Simulation summary

triclinic C7H10N2O2 in #2; r²SCAN+rVV10; hole mass (along c): 4.1 m_e; hole mass (at 22° from the normal to the bc plane): 9.9 m_e; hole mass (at 12° from [1−10]): 12 m_e
orthorhombic La3Cu2Sn7 intermetallic in #65; r2SCAN; reflectance (450 nm): 56 %; reflectance (550 nm): 57 %; reflectance (633 nm): 60 %; reflectance (650 nm): 60 %